Computed values

Calculations on ordered TaSe₀.₇₅S₁.₂₅ (Cm, #8) with r2SCAN (remark: doubtful: it includes the strain energy of another functional's geometry) yield an energy of formation of -1.07 eV/atom.
Calculations on Cu₃Si₂Sr (P6₃/mmc, #194) with vdW-DF-cx (remark: doubtful: it includes the strain energy of another functional's geometry) yield an energy of formation of -0.26 eV/atom.
Calculations on ordered SrNiSn₀.₅Si₁.₂₅Ge₀.₂₅ (Cm, #8) with r2SCAN yield an energy of formation of -0.50 eV/atom.
With r²SCAN+SOC, we obtain for Ba₂InZn₆ (P-3m1, #164) an energy of formation of -0.21 eV/atom.
With r2SCAN, we obtain for ordered Y₄In₀.₅Ga₁.₅O (Pm, #6) an energy of formation of -1.34 eV/atom.
Calculations on Rh2O3(II)-type gallia with r²SCAN+D3(BJ)-ATM yield an energy of formation of -2.05 eV/atom. Experimentally, Ga2O3 (C2/m) has a formation enthalpy of -1080 kJ/mol.
With r²SCAN+SOC, we obtain for C₃NNb₄Ru₄ (I4mm, #107) an energy of formation of -0.46 eV/atom.
With r2SCAN, we obtain for Al₄Mo₂NbTi₃ (P1, #1) an energy of formation of -0.31 eV/atom.
Calculations on Al₆Co₅Cu (Cmmm, #65) with vdW-DF2 (remark: doubtful: it includes the strain energy of another functional's geometry) yield an energy of formation of -0.49 eV/atom.
Calculations on CoNbRu₅Ta₃ (Cm, #8) with r2SCAN yield an energy of formation of -0.30 eV/atom.
With SevenNet-l3i5 (machine-learned potential), we obtain for O₈RuSr₄Ti (Cmmm, #65) an energy of formation of -2.57 eV/atom.
With MACE-MPA-0 (machine-learned potential), we obtain for MoNb₈W₂ (C2/m, #12) an energy of formation of -0.04 eV/atom.
Calculations on a two-dimensional crystal of Br₆Cu₂Mo (R-3, #148) (1L) with rVV10 yield an energy of formation of -0.58 eV/atom.
Calculations on ordered Al₀.₆₂₅In₀.₁₂₅Ga₀.₂₅Sb₀.₅As₀.₅ (P1, #1) with SevenNet-l3i5+D3(BJ) (machine-learned potential) yield an energy of formation of -0.04 eV/atom.
Calculations on PtPd3Te2Se6 (P1) with OFR2 (remark: doubtful: it includes the strain energy of another functional's geometry) yield an energy of formation of -0.37 eV/atom.
With PBEsol, we obtain for HgZnSe2 (I-42d) an energy of formation of -0.43 eV/atom.
With SCAN, we obtain for HgPb₂SnTe₄ (P2/m, #10) (remark: doubtful: it includes the strain energy of another functional's geometry) an energy of formation of -0.23 eV/atom.
Calculations on BaIrO₆Pt (P312, #149) with r2SCAN yield an energy of formation of -1.31 eV/atom.
With PBEsol, we obtain for strontium digermanide (R-3m, #166) an energy of formation of -0.52 eV/atom.
Calculations on AlGaPtSc (Cmc2₁, #36) with r2SCAN yield an energy of formation of -1.02 eV/atom.
Calculations on NiSi₂Y₂ (C2/m, #12) with r2SCAN yield an energy of formation of -0.87 eV/atom.
With PBEsol, we obtain for Ba₂CoO₆V (Fm-3m, #225) (remark: doubtful: the run may have ended in a false, metastable or unconverged electronic or spin state) an energy of formation of -2.35 eV/atom.
With r2SCAN, we obtain for MgHfIr2 (P4/mmm) an energy of formation of -0.88 eV/atom.
With PET-MAD-S 1.6 (machine-learned potential), we obtain for BaPt4Al4 (I4/m) an energy of formation of -1.06 eV/atom.